First-principles data

formula  symmetry  functional  S (undoped, τ ∝ 1/DOS, 900 K) [μV K⁻¹]
Ba<sub>2</sub>Sc<sub>2</sub>O<sub>5</sub>  P4/mmm, tetragonal  r2SCAN + SOC  -998